DFT results

Calculations on the reaction HCOOH* → HCO* + OH* on Ru(10-15) precovered with 1.8 PhEt per nm² (1.69 nm² cell, PhEt: ethylbenzene) with optB88-vdW//rev-vdW-DF2 (remark: the same calculation in rev-vdW-DF2 missed its lab check on clean surfaces' barriers) yield a reverse activation barrier from the separately adsorbed products of 1.00 eV. Calculations on MoCl₅* → MoCl₄* + Cl* on Mo-precovered, Si-terminated tetragonal MoSi₂(112) (19.4 Mo/nm²) (surface cell area 1.24 nm²) with rev-vdW-DF2 (remark: this method missed its lab check on clean surfaces' barriers; an adsorbed state may be short-lived; it may split as it lands; the surface itself rearranges; the layer rearranges into a lower form than its reference; the saddle has no imaginary mode on a rigid slab; further bonds break past the saddle) yield a reverse activation barrier from the separately adsorbed products of 1.92 eV.